Calculated properties

Q: What does transition-state theory with Eckart tunneling on ωB97M-V//ωB97X-D3(BJ) give for the reaction of PtF₆ with HCOOH to form Pt(HCOO)F₅ and HF in the gas phase (remark: this method missed its lab check on rates; overstated, as the saddle lies below the reactants; strong spin-orbit coupling is left out)?
A: The log10 k at 100 °C (high-pressure limit, k in cm³ molecule⁻¹ s⁻¹) is -10.2, the log10 k at 200 °C (high-pressure limit, k in cm³ molecule⁻¹ s⁻¹) is -10.6, the log10 k at 300 °C (high-pressure limit, k in cm³ molecule⁻¹ s⁻¹) is -10.8 and the log10 k at 400 °C (high-pressure limit, k in cm³ molecule⁻¹ s⁻¹) is -11.0.

Q: What does transition-state theory with Eckart tunneling on PW6B95-D3(BJ)//ωB97X-D3(BJ) give for the reaction of Ta(CH₃)₃Cl₂ with CH₃CH₂OH to form Ta(CH₃CH₂O)(CH₃)₂Cl₂ and CH₄ in the gas phase (remark: the same calculation in ωB97M-V missed its lab check on rates)?
A: The log10 k at 100 °C (high-pressure limit, k in cm³ molecule⁻¹ s⁻¹) is -19.8, the log10 k at 200 °C (high-pressure limit, k in cm³ molecule⁻¹ s⁻¹) is -19.0, the log10 k at 300 °C (high-pressure limit, k in cm³ molecule⁻¹ s⁻¹) is -18.4 and the log10 k at 400 °C (high-pressure limit, k in cm³ molecule⁻¹ s⁻¹) is -17.9.

Task: estimate the transition-state theory with Eckart tunneling on r²SCAN-D4//ωB97X-D3(BJ) result for Ga(CH₃)₃ + SiF₄ → Ga(CH₃)₂F + SiF₃CH₃ (gas-phase ligand exchange) (remark: not checked against measurements).
Answer: log10 k at 100 °C (high-pressure limit, k in cm³ molecule⁻¹ s⁻¹) -24.0, log10 k at 200 °C (high-pressure limit, k in cm³ molecule⁻¹ s⁻¹) -22.0, log10 k at 300 °C (high-pressure limit, k in cm³ molecule⁻¹ s⁻¹) -20.7 and log10 k at 400 °C (high-pressure limit, k in cm³ molecule⁻¹ s⁻¹) -19.7

Q: What does transition-state theory with Eckart tunneling on PBE0-D3(BJ)//ωB97X-D3(BJ) give for MoI₄ + SiCl₄ → MoClI₃ + SiCl₃I (gas-phase ligand exchange) (remark: not checked against measurements)?
A: The log10 k at 100 °C (high-pressure limit, k in cm³ molecule⁻¹ s⁻¹) is -28.4, the log10 k at 200 °C (high-pressure limit, k in cm³ molecule⁻¹ s⁻¹) is -25.5, the log10 k at 300 °C (high-pressure limit, k in cm³ molecule⁻¹ s⁻¹) is -23.6 and the log10 k at 400 °C (high-pressure limit, k in cm³ molecule⁻¹ s⁻¹) is -22.2.

Task: estimate the transition-state theory with Eckart tunneling on r²SCAN-D4//ωB97X-D3(BJ) result for the gas-phase protolysis Pt(CH3)(NH2)(cod) + NH3 → Pt(NH2)2(cod) + CH4 (cod: 1,5-cyclooctadiene) (remark: the same calculation in ωB97M-V missed its lab check on rates).
Answer: log10 k at 100 °C (high-pressure limit, k in cm³ molecule⁻¹ s⁻¹) -37.1, log10 k at 200 °C (high-pressure limit, k in cm³ molecule⁻¹ s⁻¹) -32.5, log10 k at 300 °C (high-pressure limit, k in cm³ molecule⁻¹ s⁻¹) -29.3 and log10 k at 400 °C (high-pressure limit, k in cm³ molecule⁻¹ s⁻¹) -27.0

Task: estimate the transition-state theory with Eckart tunneling on ωB97M-V//ωB97X-D3(BJ) result for the gas-phase silylation Pt(CH3)2(CO)2 + Si2H6 → Pt(SiH3)(CH3)(CO)2 + SiH3CH3 (remark: not checked against measurements; a far lower saddle may exist).
Answer: log10 k at 100 °C (high-pressure limit, k in cm³ molecule⁻¹ s⁻¹) -27.6, log10 k at 200 °C (high-pressure limit, k in cm³ molecule⁻¹ s⁻¹) -25.0, log10 k at 300 °C (high-pressure limit, k in cm³ molecule⁻¹ s⁻¹) -23.3 and log10 k at 400 °C (high-pressure limit, k in cm³ molecule⁻¹ s⁻¹) -22.1

Q: What does transition-state theory with Eckart tunneling on PW6B95-D3(BJ)//ωB97X-D3(BJ) give for the protonolysis channel of the gas-phase Rh(CH₂CHCH₂)(CO)₂ + CH₃C(O)OH reaction leading to Rh(CH₃C(O)O)(CO)₂ + CH₃CHCH₂ (remark: the same calculation in ωB97M-V missed its lab check on rates; part of the path wasn't followed, so the barrier may be higher)?
A: The log10 k at 100 °C (high-pressure limit, k in cm³ molecule⁻¹ s⁻¹) is -24.4, the log10 k at 200 °C (high-pressure limit, k in cm³ molecule⁻¹ s⁻¹) is -22.6, the log10 k at 300 °C (high-pressure limit, k in cm³ molecule⁻¹ s⁻¹) is -21.4 and the log10 k at 400 °C (high-pressure limit, k in cm³ molecule⁻¹ s⁻¹) is -20.4.

Task: estimate the transition-state theory with Eckart tunneling on ωB97M-V//ωB97X-D3(BJ) result for the gas-phase protonolysis WO₂Cl₂ + CH₃C(O)OH → WO₂(CH₃C(O)O)Cl + HCl (remark: this method missed its lab check on rates; a lower saddle may exist).
Answer: log10 k at 100 °C (high-pressure limit, k in cm³ molecule⁻¹ s⁻¹) -18.3, log10 k at 200 °C (high-pressure limit, k in cm³ molecule⁻¹ s⁻¹) -17.5, log10 k at 300 °C (high-pressure limit, k in cm³ molecule⁻¹ s⁻¹) -17.0 and log10 k at 400 °C (high-pressure limit, k in cm³ molecule⁻¹ s⁻¹) -16.7

Task: estimate the transition-state theory with Eckart tunneling on r²SCAN-D4//ωB97X-D3(BJ) result for the gas-phase addition MoO2(acac)2 + BCl3 → MoO(BCl2O)(acac)2Cl (acac: acetylacetonate) (remark: not checked against measurements; overstated, as the saddle lies below the reactants; may be far slower at low pressure).
Answer: log10 k at 100 °C (high-pressure limit, k in cm³ molecule⁻¹ s⁻¹) -13.6, log10 k at 200 °C (high-pressure limit, k in cm³ molecule⁻¹ s⁻¹) -14.1, log10 k at 300 °C (high-pressure limit, k in cm³ molecule⁻¹ s⁻¹) -14.4 and log10 k at 400 °C (high-pressure limit, k in cm³ molecule⁻¹ s⁻¹) -14.7

Q: What does transition-state theory with Eckart tunneling on PBE0-D3(BJ)//ωB97X-D3(BJ) give for the gas-phase ligand exchange TaHBr4 + SiH4 → TaH2Br3 + SiH3Br (remark: not checked against measurements)?
A: The log10 k at 100 °C (high-pressure limit, k in cm³ molecule⁻¹ s⁻¹) is -24.5, the log10 k at 200 °C (high-pressure limit, k in cm³ molecule⁻¹ s⁻¹) is -22.2, the log10 k at 300 °C (high-pressure limit, k in cm³ molecule⁻¹ s⁻¹) is -20.7 and the log10 k at 400 °C (high-pressure limit, k in cm³ molecule⁻¹ s⁻¹) is -19.6.

Q: What does transition-state theory with Eckart tunneling on CCSD(T)//ωB97X-D3(BJ) give for the gas-phase ligand exchange SiH₂Br₂ + SiH₄ → 2 SiH₃Br (remark: not checked against measurements; its basis overbinds saddles with such heavy atoms, so the barrier is probably too low)?
A: The log10 k at 100 °C (high-pressure limit, k in cm³ molecule⁻¹ s⁻¹) is -38.4, the log10 k at 200 °C (high-pressure limit, k in cm³ molecule⁻¹ s⁻¹) is -32.9, the log10 k at 300 °C (high-pressure limit, k in cm³ molecule⁻¹ s⁻¹) is -29.3 and the log10 k at 400 °C (high-pressure limit, k in cm³ molecule⁻¹ s⁻¹) is -26.8.

Task: estimate the transition-state theory with Eckart tunneling on r²SCAN-D4//ωB97X-D3(BJ) result for the gas-phase insertion Ti(CH3)2Cp2 + SiF2 → Ti(SiF2CH3)(CH3)Cp2 (remark: the same calculation in ωB97M-V missed its lab check on rates; may be far slower at low pressure).
Answer: log10 k at 100 °C (high-pressure limit, k in cm³ molecule⁻¹ s⁻¹) -14.8, log10 k at 200 °C (high-pressure limit, k in cm³ molecule⁻¹ s⁻¹) -14.9, log10 k at 300 °C (high-pressure limit, k in cm³ molecule⁻¹ s⁻¹) -15.0 and log10 k at 400 °C (high-pressure limit, k in cm³ molecule⁻¹ s⁻¹) -15.0

Q: What does transition-state theory with Eckart tunneling on PW6B95-D3(BJ)//ωB97X-D3(BJ) give for the gas-phase ligand exchange TiBr4 + TiCl4 → TiBr3Cl + TiBrCl3 (remark: not checked against measurements)?
A: The log10 k at 100 °C (high-pressure limit, k in cm³ molecule⁻¹ s⁻¹) is -15.6, the log10 k at 200 °C (high-pressure limit, k in cm³ molecule⁻¹ s⁻¹) is -15.5, the log10 k at 300 °C (high-pressure limit, k in cm³ molecule⁻¹ s⁻¹) is -15.4 and the log10 k at 400 °C (high-pressure limit, k in cm³ molecule⁻¹ s⁻¹) is -15.3.

Task: estimate the transition-state theory with Eckart tunneling on r²SCAN-D4//ωB97X-D3(BJ) result for the gas-phase oxidative addition Ir(hfac)(CO)2 + CH3OH → IrH(CH3O)(hfac)(CO)2 (hfac: hexafluoroacetylacetonate) (remark: the same calculation in ωB97M-V missed its lab check on rates; may be far slower at low pressure).
Answer: log10 k at 100 °C (high-pressure limit, k in cm³ molecule⁻¹ s⁻¹) -32.0, log10 k at 200 °C (high-pressure limit, k in cm³ molecule⁻¹ s⁻¹) -28.4, log10 k at 300 °C (high-pressure limit, k in cm³ molecule⁻¹ s⁻¹) -25.9 and log10 k at 400 °C (high-pressure limit, k in cm³ molecule⁻¹ s⁻¹) -24.2

Q: What does transition-state theory with Eckart tunneling on PW6B95-D3(BJ)//ωB97X-D3(BJ) give for the gas-phase oxidative addition MoBr4 + CH3OH → MoH(CH3O)Br4 (remark: the same calculation in ωB97M-V missed its lab check on rates; spin-contaminated; needs a change of spin, so may be far slower; may be far slower at low pressure)?
A: The log10 of the high-pressure-limit rate constant (cm³ molecule⁻¹ s⁻¹) for the singlet pathway at 100 °C is -40.6, the log10 of the high-pressure-limit rate constant (cm³ molecule⁻¹ s⁻¹) for the singlet pathway at 200 °C is -35.0, the log10 of the high-pressure-limit rate constant (cm³ molecule⁻¹ s⁻¹) for the singlet pathway at 300 °C is -31.3 and the log10 of the high-pressure-limit rate constant (cm³ molecule⁻¹ s⁻¹) for the singlet pathway at 400 °C is -28.6.

Task: estimate the transition-state theory with Eckart tunneling on PW6B95-D3(BJ)//ωB97X-D3(BJ) (ωB97X-V for some structures) result for the gas-phase protolysis Ru(Me-amd)2(CO)2 + HN(CH3)2 → Ru(N(CH3)2)(Me-amd)(CO)2 + HMe-amd (HMe-amd: N,N'-dimethylacetamidine, Me-amd: N,N'-dimethylacetamidinate) (remark: the same calculation in ωB97M-V missed its lab check on rates; in ωB97M-V at 300 °C it's limited by the products' separation, so only an upper bound; overstated, as the saddle lies below the reactants).
Answer: log10 k at 100 °C (high-pressure limit, k in cm³ molecule⁻¹ s⁻¹) -23.7, log10 k at 200 °C (high-pressure limit, k in cm³ molecule⁻¹ s⁻¹) -20.3, log10 k at 300 °C (high-pressure limit, k in cm³ molecule⁻¹ s⁻¹) -18.0 and log10 k at 400 °C (high-pressure limit, k in cm³ molecule⁻¹ s⁻¹) -16.4

Task: estimate the transition-state theory with Eckart tunneling on PW6B95-D3(BJ)//ωB97X-D3(BJ) result for the vapor-phase oxidative addition (OA) step CoCl₂ + SiH₂Cl₂ → Co(SiH₂Cl)Cl₃ (remark: the same calculation in ωB97M-V missed its lab check on rates; needs a change of spin, so may be far slower; may be far slower at low pressure; a path in another spin may be far faster).
Answer: log10 of the rate constant in cm³ molecule⁻¹ s⁻¹ (100 °C, sextet path, high-pressure limit) -65.5, log10 of the rate constant in cm³ molecule⁻¹ s⁻¹ (200 °C, sextet path, high-pressure limit) -54.4, log10 of the rate constant in cm³ molecule⁻¹ s⁻¹ (300 °C, sextet path, high-pressure limit) -47.1 and log10 of the rate constant in cm³ molecule⁻¹ s⁻¹ (400 °C, sextet path, high-pressure limit) -42.0

Q: What does transition-state theory with Eckart tunneling on ωB97M-V//ωB97X-D3(BJ) give for the gas-phase ligand exchange Rh(EtCp)(chd) + AlH3 → RhH(chd) + AlH2(EtCp) (chd: 1,3-cyclohexadiene) (remark: not checked against measurements; in ωB97M-V at 300 °C it's limited by the products' separation, so only an upper bound)?
A: The log10 k at 100 °C (high-pressure limit, k in cm³ molecule⁻¹ s⁻¹) is -27.6, the log10 k at 200 °C (high-pressure limit, k in cm³ molecule⁻¹ s⁻¹) is -23.1, the log10 k at 300 °C (high-pressure limit, k in cm³ molecule⁻¹ s⁻¹) is -20.1 and the log10 k at 400 °C (high-pressure limit, k in cm³ molecule⁻¹ s⁻¹) is -18.0.

Task: estimate the transition-state theory with Eckart tunneling on r²SCAN-D4//ωB97X-D3(BJ) result for the reaction of Mo(CH₃O)₂Cl₃ with CH₃OH to form Mo(CH₃O)₃Cl₂ and HCl in the gas phase (remark: the same calculation in ωB97M-V missed its lab check on rates; overstated, as the saddle lies below the reactants).
Answer: log10 k at 100 °C (high-pressure limit, k in cm³ molecule⁻¹ s⁻¹) -12.1, log10 k at 200 °C (high-pressure limit, k in cm³ molecule⁻¹ s⁻¹) -12.7, log10 k at 300 °C (high-pressure limit, k in cm³ molecule⁻¹ s⁻¹) -13.0 and log10 k at 400 °C (high-pressure limit, k in cm³ molecule⁻¹ s⁻¹) -13.2

Task: estimate the transition-state theory with Eckart tunneling on ωB97M-V//ωB97X-D3(BJ) result for the gas-phase protolysis Pt(acac)2 + CH3CH(CH3)OH → Pt(CH3CH(CH3)O)(acac) + Hacac (Hacac: acetylacetone (enol), acac: acetylacetonate) (remark: this method missed its lab check on rates).
Answer: log10 k at 100 °C (high-pressure limit, k in cm³ molecule⁻¹ s⁻¹) -30.5, log10 k at 200 °C (high-pressure limit, k in cm³ molecule⁻¹ s⁻¹) -26.1, log10 k at 300 °C (high-pressure limit, k in cm³ molecule⁻¹ s⁻¹) -24.0 and log10 k at 400 °C (high-pressure limit, k in cm³ molecule⁻¹ s⁻¹) -22.7

Task: estimate the transition-state theory with Eckart tunneling on PW6B95-D3(BJ)//ωB97X-D3(BJ) result for the gas-phase abstraction Al(CH3CH(CH3)O)(CH3)2 + Cl → Al(CH3CH(CH3)O)(CH2)(CH3) + HCl (remark: overstated, as the saddle lies below the reactants; the pair may be trapped as a complex).
Answer: log10 k at 100 °C (high-pressure limit, k in cm³ molecule⁻¹ s⁻¹) -9.4, log10 k at 200 °C (high-pressure limit, k in cm³ molecule⁻¹ s⁻¹) -9.5, log10 k at 300 °C (high-pressure limit, k in cm³ molecule⁻¹ s⁻¹) -9.8 and log10 k at 400 °C (high-pressure limit, k in cm³ molecule⁻¹ s⁻¹) -10.1

Task: estimate the transition-state theory with Eckart tunneling on r²SCAN-D4//ωB97X-D3(BJ) result for the gas-phase protolysis MoH2(EtCp)2 + N2H4 → MoH2(NH2NH)(EtCp) + EtCpH (EtCpH: 1-ethylcyclopentadiene) (remark: the same calculation in ωB97M-V missed its lab check on rates).
Answer: log10 k at 100 °C (high-pressure limit, k in cm³ molecule⁻¹ s⁻¹) -33.7, log10 k at 200 °C (high-pressure limit, k in cm³ molecule⁻¹ s⁻¹) -29.8, log10 k at 300 °C (high-pressure limit, k in cm³ molecule⁻¹ s⁻¹) -27.2 and log10 k at 400 °C (high-pressure limit, k in cm³ molecule⁻¹ s⁻¹) -25.3

Q: What does transition-state theory with Eckart tunneling on PW6B95-D3(BJ)//ωB97X-D3(BJ) give for the reaction of RuHCl₃ with H₂ to form RuH₂Cl₂ and HCl in the gas phase (remark: the same calculation in ωB97M-V missed its lab check on rates; a ground state's spin is unsure; needs a change of spin, so may be far slower; a path in another spin may be far faster)?
A: The log10 of the high-pressure-limit rate constant (cm³ molecule⁻¹ s⁻¹) for the singlet pathway at 100 °C is -21.5, the log10 of the high-pressure-limit rate constant (cm³ molecule⁻¹ s⁻¹) for the singlet pathway at 200 °C is -19.3, the log10 of the high-pressure-limit rate constant (cm³ molecule⁻¹ s⁻¹) for the singlet pathway at 300 °C is -17.8 and the log10 of the high-pressure-limit rate constant (cm³ molecule⁻¹ s⁻¹) for the singlet pathway at 400 °C is -16.8.

Q: What does transition-state theory with Eckart tunneling on PBE0-D3(BJ)//ωB97X-D3(BJ) give for the gas-phase ligand exchange Rh(C2H4)2(acac) + SiH3N(CH3)2 → Rh(N(CH3)2)(C2H4)2 + SiH3OC(CH3)(CHC(CH3)(O)) (acac: acetylacetonate) (remark: not checked against measurements; in ωB97M-V at 300 °C it's limited by the products' separation, so only an upper bound)?
A: The log10 k at 100 °C (high-pressure limit, k in cm³ molecule⁻¹ s⁻¹) is -29.8, the log10 k at 200 °C (high-pressure limit, k in cm³ molecule⁻¹ s⁻¹) is -25.3, the log10 k at 300 °C (high-pressure limit, k in cm³ molecule⁻¹ s⁻¹) is -23.2 and the log10 k at 400 °C (high-pressure limit, k in cm³ molecule⁻¹ s⁻¹) is -22.2.

Task: estimate the transition-state theory with Eckart tunneling on PW6B95-D3(BJ)//ωB97X-D3(BJ) result for the reaction of BI₂CH₃ with HI to form BI₃ and CH₄ in the gas phase (remark: the same calculation in ωB97M-V missed its lab check on rates).
Answer: log10 k at 100 °C (high-pressure limit, k in cm³ molecule⁻¹ s⁻¹) -29.8, log10 k at 200 °C (high-pressure limit, k in cm³ molecule⁻¹ s⁻¹) -26.5, log10 k at 300 °C (high-pressure limit, k in cm³ molecule⁻¹ s⁻¹) -24.3 and log10 k at 400 °C (high-pressure limit, k in cm³ molecule⁻¹ s⁻¹) -22.7

Q: What does transition-state theory with Eckart tunneling on r²SCAN-D4//ωB97X-D3(BJ) give for the reaction of Al(C₂H₅)₂I with HI to form Al(C₂H₅)I₂ and C₂H₆ in the gas phase (remark: the same calculation in ωB97M-V missed its lab check on rates)?
A: The log10 k at 100 °C (high-pressure limit, k in cm³ molecule⁻¹ s⁻¹) is -12.5, the log10 k at 200 °C (high-pressure limit, k in cm³ molecule⁻¹ s⁻¹) is -12.7, the log10 k at 300 °C (high-pressure limit, k in cm³ molecule⁻¹ s⁻¹) is -12.8 and the log10 k at 400 °C (high-pressure limit, k in cm³ molecule⁻¹ s⁻¹) is -12.9.

Q: What does transition-state theory with Eckart tunneling on CCSD(T)//ωB97X-D3(BJ) give for the gas-phase protolysis NbHF4 + H2 → NbH2F3 + HF (remark: the same calculation in ωB97M-V missed its lab check on rates; its basis overbinds saddles with such heavy atoms, so the barrier is probably too low)?
A: The log10 k at 100 °C (high-pressure limit, k in cm³ molecule⁻¹ s⁻¹) is -33.0, the log10 k at 200 °C (high-pressure limit, k in cm³ molecule⁻¹ s⁻¹) is -28.5, the log10 k at 300 °C (high-pressure limit, k in cm³ molecule⁻¹ s⁻¹) is -25.6 and the log10 k at 400 °C (high-pressure limit, k in cm³ molecule⁻¹ s⁻¹) is -23.5.

Q: What does transition-state theory with Eckart tunneling on CCSD(T)//ωB97X-D3(BJ) give for the bimolecular gas-phase insertion step SiF₂ + SiH₂I₂ → SiHF₂SiHI₂ (remark: the same calculation in ωB97M-V missed its lab check on rates; may be far slower at low pressure; its basis overbinds saddles with such heavy atoms, so the barrier is probably too low)?
A: The log10 k at 100 °C (high-pressure limit, k in cm³ molecule⁻¹ s⁻¹) is -29.6, the log10 k at 200 °C (high-pressure limit, k in cm³ molecule⁻¹ s⁻¹) is -26.5, the log10 k at 300 °C (high-pressure limit, k in cm³ molecule⁻¹ s⁻¹) is -24.3 and the log10 k at 400 °C (high-pressure limit, k in cm³ molecule⁻¹ s⁻¹) is -22.8.

Q: What does transition-state theory with Eckart tunneling on PBE0-D3(BJ)//ωB97X-D3(BJ) give for the vapor-phase oxidative addition (OA) step IrH(CO)₃ + Si₂H₆ → IrH(SiH₃)₂(CO)₃ (remark: the same calculation in ωB97M-V missed its lab check on rates; may be far slower at low pressure)?
A: The log10 k at 100 °C (high-pressure limit, k in cm³ molecule⁻¹ s⁻¹) is -15.8, the log10 k at 200 °C (high-pressure limit, k in cm³ molecule⁻¹ s⁻¹) is -15.6, the log10 k at 300 °C (high-pressure limit, k in cm³ molecule⁻¹ s⁻¹) is -15.4 and the log10 k at 400 °C (high-pressure limit, k in cm³ molecule⁻¹ s⁻¹) is -15.2.

Task: estimate the transition-state theory with Eckart tunneling on PW6B95-D3(BJ)//ωB97X-D3(BJ) result for the gas-phase insertion SiH2Cl2 + SiHCl → SiH2ClSiHCl2 (remark: the same calculation in ωB97M-V missed its lab check on rates; overstated, as the saddle lies below the reactants; may be far slower at low pressure).
Answer: log10 k at 100 °C (high-pressure limit, k in cm³ molecule⁻¹ s⁻¹) -13.0, log10 k at 200 °C (high-pressure limit, k in cm³ molecule⁻¹ s⁻¹) -13.2, log10 k at 300 °C (high-pressure limit, k in cm³ molecule⁻¹ s⁻¹) -13.4 and log10 k at 400 °C (high-pressure limit, k in cm³ molecule⁻¹ s⁻¹) -13.5

Q: What does transition-state theory with Eckart tunneling on r²SCAN-D4//ωB97X-D3(BJ) give for the reaction of Ta(CH₃)₃Cl₂ with PH₃ to form Ta(CH₃)₃(PH₂)Cl and HCl in the gas phase (remark: the same calculation in ωB97M-V missed its lab check on rates)?
A: The log10 k at 100 °C (high-pressure limit, k in cm³ molecule⁻¹ s⁻¹) is -32.7, the log10 k at 200 °C (high-pressure limit, k in cm³ molecule⁻¹ s⁻¹) is -28.6, the log10 k at 300 °C (high-pressure limit, k in cm³ molecule⁻¹ s⁻¹) is -25.9 and the log10 k at 400 °C (high-pressure limit, k in cm³ molecule⁻¹ s⁻¹) is -23.9.

Q: What does transition-state theory with Eckart tunneling on PW6B95-D3(BJ)//ωB97X-D3(BJ) give for the gas-phase protolysis RuCp2 + PH3 → Ru(PH2)Cp + CpH (remark: the same calculation in ωB97M-V missed its lab check on rates; another path may be far faster)?
A: The log10 k at 100 °C (high-pressure limit, k in cm³ molecule⁻¹ s⁻¹) is -41.7, the log10 k at 200 °C (high-pressure limit, k in cm³ molecule⁻¹ s⁻¹) is -34.8, the log10 k at 300 °C (high-pressure limit, k in cm³ molecule⁻¹ s⁻¹) is -30.8 and the log10 k at 400 °C (high-pressure limit, k in cm³ molecule⁻¹ s⁻¹) is -28.0.